Calculations on an ordered monolayer of the sulfonic acid C6H6O3S (R-SO3H → RSO3* + ½ H2, R = phenyl) on (0001) face of bare cobalt (4.76 molecules/nm², 2 per cell) with rev-vdW-DF2 (remark: this kind of calculation missed its lab check; such tilts were far too large) yield a mean tilt of the tails from the surface normal of 1 degrees. Calculations on an ordered monolayer of the carboxylic acid C13H23F3O2 (R-COOH → RCOO* + ½ H2, R = 12,12,12-trifluorododecyl) on bare (110)-oriented RuAl surface (3.19 molecules/nm², 2 per cell) with rev-vdW-DF2 (remark: this kind of calculation missed its lab check; r2SCAN+rVV10's magnetism here may be an artefact; such tilts were far too large) yield a mean tilt of the tails from the surface normal of 55.5 degrees. With rev-vdW-DF2, we obtain for an ordered monolayer of the carboxylic acid C9H18O2 (R-COOH → RCOO* + H*, R = octyl, H* on a surface anion) on bare (010) facet of the β polymorph of Ga<sub>2</sub>O<sub>3</sub> (2.91 molecules/nm², 2 per cell) (remark: this kind of calculation missed its lab check; such tilts were far too large) a mean tilt of the tails from the surface normal of 59.5 degrees. With rev-vdW-DF2, we obtain for an ordered monolayer of the thiol C10H5F17S (R-SH → RS* + H*, R = 1H,1H,2H,2H-perfluorodecyl, H* on a surface anion) on bare α-Al2O3(1-102) (2.74 molecules per nm², 2 per cell) (remark: this kind of calculation missed its lab check; such tilts were far too large) a mean tilt of the tails from the surface normal of 48 degrees. Calculations on an ordered monolayer of the carboxylic acid C7H6O2 (R-COOH → RCOO* + H*, R = phenyl, H* on a surface anion) on bare rutile GeO2(110) (3.74 molecules per nm², 2 per cell) with rev-vdW-DF2 (remark: this kind of calculation missed its lab check; sensitive to the slab's thickness; such tilts were far too large) yield a mean tilt of the tails from the surface normal of 22.5 degrees. With rev-vdW-DF2, we obtain for an ordered monolayer of the carboxylic acid C8H8O2 (R-COOH → RCOO* + H*, R = benzyl, H* on a surface anion) on bare (10-10)-oriented AlN surface (4.32 molecules/nm², 2 per cell) (remark: this kind of calculation missed its lab check; such tilts were far too large) a mean tilt of the tails from the surface normal of 34 degrees. With rev-vdW-DF2, we obtain for an ordered monolayer of the amine C6H7N (R-NH2 → RNH2*, R = phenyl) on bare CoSi2(111), ending in a Si-Co-Si trilayer (3.28 molecules per nm², 2 per cell) (remark: this kind of calculation missed its lab check; such tilts were far too large; not every molecule is bonded to the surface) a mean tilt of the tails from the surface normal of 53 degrees. Calculations on an ordered monolayer of the phosphonic acid C6H7O3P (R-PO(OH)2 → RPO3H* + ½ H2, R = phenyl) on (111) face of bare rhodium (4.6 molecules/nm², 2 per cell) with rev-vdW-DF2 (remark: this kind of calculation missed its lab check; such tilts were far too large) yield a mean tilt of the tails from the surface normal of 12 degrees. Calculations on an ordered monolayer of the phosphonic acid C7H9O3P (R-PO(OH)2 → RPO3H* + ½ H2, R = benzyl) on (111) face of bare gold (4.58 molecules/nm², 2 per cell) with rev-vdW-DF2 (remark: this kind of calculation missed its lab check; such tilts were far too large; without the herringbone reconstruction) yield a mean tilt of the tails from the surface normal of 22 degrees. Calculations on an ordered monolayer of the phosphonic acid C11H23O3P (R-PO(OH)2 → RPO3H* + H*, R = undec-10-enyl, H* on a surface anion) on bare (10-10)-oriented GaN surface (2.43 molecules/nm², 2 per cell) with rev-vdW-DF2 (remark: this kind of calculation missed its lab check; such tilts were far too large; protons moved, so the layer isn't quite the equation's product) yield a mean tilt of the tails from the surface normal of 63.5 degrees. Calculations on an ordered monolayer of the carboxylic acid C11H5F17O2 (R-COOH → RCOO* + ½ H2, R = 1H,1H,2H,2H-perfluorodecyl) on bare (100)-oriented ZrN surface (3.18 molecules/nm², 2 per cell) with rev-vdW-DF2 (remark: this kind of calculation missed its lab check; such tilts were far too large) yield a mean tilt of the tails from the surface normal of 39.5 degrees. With rev-vdW-DF2, we obtain for an ordered monolayer of the sulfonic acid C6H6O3S (R-SO3H → RSO3* + H*, R = phenyl, H* on a surface anion) on bare (100)-oriented MgO surface (4.55 molecules/nm², 2 per cell) (remark: this kind of calculation missed its lab check; such tilts were far too large) a mean tilt of the tails from the surface normal of 18 degrees.